Formula	System	Theory	Remark	Frozen-atom removal energy (to take neutral HfS far away with every atom frozen) [eV]
reconstructed clean monoclinic HfO2(001) after replacing O with S at a density of 11.4 per nm²	recoil ejection of HfS from the surface, outward-normal kick to the whole HfS group incl. shared ligands, 2 Hf-O, 4 Hf-S and 2 S-Hf bonds to the surface, Hf 1.36 Å below the highest atom, 1.06 nm² cell, 0 K	PBEsol on r2SCAN geometries	not checked against measurements	15.30